Calculated properties

one-shot HSE06 on r2SCAN+rVV10 orbitals and geometries run on unsupported 8-cation-layer (011) slab cleaved from ferroelectric o-HfO2 (Pca21), 1×2 slab, polar c axis, OH⁻ and H⁺ adsorbed on the positive and negative faces respectively, 3 of each per 74 Å² cell (remark: not checked against measurements; the bare film is only metastable; it may have no barrier to the lower form; sensitive to the arrangement of H; only metastable) finished: change in ionisation energy from the bare film (from the bulk band edge, mean of both faces) = 0.46 eV
r2SCAN+rVV10 run on slab model of the antipolar orthorhombic Pbca ZrO2 (100) surface (free-standing, 6 cation layers), top and bottom surfaces each with 2 O swapped for as many NH per 27 Å², Miller indices of the 10.1 × 5.3 × 5.1 Å cell (remark: not checked against measurements; the bare film is only metastable; sensitive to the arrangement of H) finished: change in ionisation energy from the bare film (from the bulk band edge, mean of both faces) = -1.47 eV
r2SCAN+rVV10 run on free-standing (101) slab of tetragonal (P42/nmc) Hf0.5Zr0.5O2 with 5 cation layers, indices based on a 3.6 × 3.6 × 5.2 Å unit cell, layered Hf/Zr ordering, 4 adsorbed H2O per face, 45 Å² surface cell (remark: not checked against measurements; the bare film is only metastable; it may have no barrier to the lower form; sensitive to the arrangement of H; only metastable) finished: change in ionisation energy from the bare film (from the bulk band edge, mean of both faces) = -1.86 eV
one-shot HSE06 on r2SCAN+rVV10 orbitals and geometries run on free-standing fluorite (Fm-3m) CeO2(110) slab with 8 cation layers, each surface carrying 2 added HCl per 42 Å² (remark: not checked against measurements; sensitive to the arrangement of H) finished: change in ionisation energy from the bare film (from the bulk band edge, mean of both faces) = 2.21 eV